Within HSE06-D3(BJ)//r2SCAN+rVV10 with a CCSD(T) cluster correction, the etch step (*NH)(*O)2SiF + HF(g) + NH3(g) → (*NH)(*O)SiF2 + *OH + NH3(g) (HF breaking the Si-O back bond, with NH3 as the proton's relay; NH in place of one of the site's O neighbours) on hydroxylated α-cristobalite SiO2(101) (4.9 OH/nm², single silanols) (1.63 nm² cell) (remark: r2SCAN+rVV10 missed its lab check on barriers; a barrierless path may exist; the saddle may be that of another motion) is found to have a transition-state energy minus the sum of the isolated reactant energies of -0.18 eV and a reverse activation barrier measured from an intermediate state of 0.18 eV.